Y on Ge's site next to Y on Ge's site in α-quartz GeO2 (space group P3121) (charge -1, spin 1/2, about C1 symmetry, nucleus: Ge with 4 O at 1.73 to 1.77 Å, 2.81 Å from the atom with the most spin) was studied in r2SCAN on HSE06 geometries (remark: this charge is never the stable one), where its germanium-73 quadrupole coupling constant (QCC) equals -24.0 MHz and its integrated spin magnetization in the atom's Voronoi volume equals -0.004 electrons.